Computed values

Task: estimate the DFT-HSE06 result for cobalt monoxide (CoO) (space group F4̄3m, cubic) (tetrahedral magnetic structure) (remark: doubtful: the result may owe much to the strain of another method's geometry).
Answer: energy relative to the parallel start -160.0 meV per Co atom